Simulation summary

RhPd3 (I4/mmm), in the unit cell of RhCu3 by LDA → density of states within about 0.2 eV of the Fermi level 1.607 states/eV per atom, mean Fermi velocity 3.181 10⁵ m/s
YZr3 (P4/mmm) by HSE06 → density of states within about 0.2 eV of the Fermi level 0.781 states/eV per atom, mean Fermi velocity 3.249 10⁵ m/s
TiTa2CN2 (P3m1) by PBEsol → density of states within about 0.2 eV of the Fermi level 0.546 states/eV per atom, spin polarisation near the Fermi level 6.52 %, largest spin moment on one atom 0.312 μB
BaYPd2P2 (P-3m1) by HSE06 → density of states within about 0.2 eV of the Fermi level 0.186 states/eV per atom, shear modulus (Hill average) 42.00 GPa, Young's modulus (Hill average) 109.5 GPa, elastic constant C11 174.5 GPa, elastic constant C12 91.65 GPa, elastic constant C13 47.13 GPa
rock-salt TiN (Fm-3m), +1.5% biaxial strain in the (001) plane, other dimensions held by HSE06 → density of states within about 0.2 eV of the Fermi level 0.343 states/eV per atom, mean Fermi velocity 8.800 10⁵ m/s
AuCu4Ag (F-43m), in the unit cell of AuCu4In by PBEsol → density of states within about 0.2 eV of the Fermi level 0.336 states/eV per atom
Sr2CoAuC (P4/mmm) by LDA → density of states within about 0.2 eV of the Fermi level 0.440 states/eV per atom
B2 InLa by PBEsol → density of states within about 0.2 eV of the Fermi level 0.595 states/eV per atom, mean Fermi velocity 3.313 10⁵ m/s, Drude plasma energy (mean over directions) 3.095 eV, resistivity times mean free path, ρλ (mean over directions) 30.73 10⁻¹⁶ Ω m²
ordered PbGe0.25Sn0.75 (Amm2) by PBEsol → density of states within about 0.2 eV of the Fermi level 0.202 states/eV per atom
NbWSi2C4 (P3m1) by SCAN → density of states within about 0.2 eV of the Fermi level 0.323 states/eV per atom
PdAl (P2_13) by AM05 → density of states within about 0.2 eV of the Fermi level 0.266 states/eV per atom
SrAlAgSn2 (I-4m2) by WC (remark: doubtful: it relaxed to a cell whose proportions differ from the given one's by over 8%) → density of states within about 0.2 eV of the Fermi level 0.512 states/eV per atom
Hf3VN4 (Pmmm) by PBEsol → density of states within about 0.2 eV of the Fermi level 0.421 states/eV per atom, spin polarisation near the Fermi level 15.36 %, shear modulus (Hill average) 160.9 GPa, Young's modulus (Hill average) 402.1 GPa, largest spin moment on one atom 0.985 μB, Poisson's ratio (Hill average) 0.249
PdWP2 (P63/mmc), on the lattice of NiWP2 by SOGGA → density of states within about 0.2 eV of the Fermi level 0.232 states/eV per atom
GeTa3C3Sn (Amm2) by HSE06 → density of states within about 0.2 eV of the Fermi level 0.293 states/eV per atom
Pd4AgAl5 (P4/mmm) by AM05 → density of states within about 0.2 eV of the Fermi level 0.292 states/eV per atom